Simulation summary

| Compound | System | Functional | Remark | Segregation energy at the most stable site, relative to a substitutional site in bulk RhAl (negative = favorable segregation) [eV] |
|---|---|---|---|---|
| Zn_Rh at the Σ5 (310)[001] STGB of CsCl-type RhAl | solute coverage of one atom per 0.84 nm² | RPBE | not checked against measurements | -1.51 |